- cubic Ba3CaNi in Pm-3m, #221: r²SCAN 400–700 nm absorption cross section per volume of a sphere in water in the small-particle limit 38 μm²/μm³, 700–1350 nm absorption cross section per volume of a sphere in water in the small-particle limit 7.9 μm²/μm³